First-principles data

DFT (r2SCAN) run on F interstitial in an electrode/dielectric/electrode stack of amorphous HfO2 between Ti3AlC(001), d = 1.7 Å from the electrode's outermost plane, interface 1, 7.2×10¹³ cm^-2 (remark: one site in one model; the oxide holds a little charge at the Fermi level; only its sign was checked against measurements) finished: change in electron barrier height, ΔΦB,n (positive = higher EWF) = -0.01 eV
rev-vdW-DF2 run on the reaction CHCCHC* → CCHCC* + H* on Ru(10-15) (remark: this method missed its lab check) finished: activation energy from the adsorbed reactant = 0.72 eV